| Crystal | Space group | Case | Functional | Remark | Result |
|---|---|---|---|---|---|
| GeSn4Te5 | I4, #79 | lead substitutional on germanium, substituted fraction x = 1/4 | LAK | - | theoretical widest gap in the density of states around EF 0.537 eV; theoretical energy separation between the highest filled and lowest empty states 0.537 eV |
| RhPdIn2 | P4/mmm | Sn substituting for In, 1 in 16 | HSE06 | - | near-Fermi-level density of states (DOS, window half-width ≈ 0.4 eV) 0.361 states/eV per atom |
| AlAs2In2Sb (100) surface | I-4m2, #119 | 10.8 Å thick film | r2SCAN+SOC | doubtful: it includes the strain energy of another functional's geometry | surface energy 0.6 J/m^2 |
| Au2BiIn2Sn | Cm, #8 | - | HSE06 | - | cell volume per atom 26 Å³ per atom |
| TiZn3 | - | (0001) film, about 8 Å thick, with Ag for the outermost Zn | HSE06 | - | near-Fermi-level density of states (DOS, window half-width ≈ 0.2 eV) 0.539 states/eV per atom |
| Cu2In2NiRhZr2 | P-4m2, #115 | neutral nickel vacancy defect, supercell size: 32 atoms, reference: pure elements | SevenNet-0 (machine-learned potential) | doubtful: it relaxed to a cell whose proportions differ from the given one's by over 8% | defect formation energy 0.9 eV |
| Ni4CuRhAl8 | Cmmm | - | r2SCAN | - | near-Fermi-level density of states (DOS, window half-width ≈ 0.4 eV) 0.674 states/eV per atom; Ni2CuAl4–Ni2RhAl4 mixing energy (I4/mmm endmembers as reference) 15.86 meV per atom |
| AgBa2Sr (100) surface | Pnma, #62 | 8.5 Å thick film | PBEsol | - | near-Fermi-level density of states (DOS, window half-width ≈ 0.2 eV) 1.215 states/eV per atom |
| Ti2Ag | I4/mmm | As substituting for Ti, 1 in 18 | HSE06 | - | substitution energy E_sub -0.8 eV |
| In2SSe2 | I41md, #109 | gallium substitutional on indium, substituted fraction x = 1/12 | HSE06 | - | theoretical widest gap in the density of states around EF 2.312 eV; theoretical energy separation between the highest filled and lowest empty states 2.312 eV |
| L12 Pt3In | Pm-3m | Pb substituting for In, 12.5% Pb | r2SCAN | - | a 4.024 Å; doped-site bond distance d_avg, averaged over the 12 nearest neighbours 2.881 Å; volume change per atom 0.768 % |
| Cs2F6Pb | P-3m1, #164 | - | r2SCAN | - | me* 1.05 m_0 |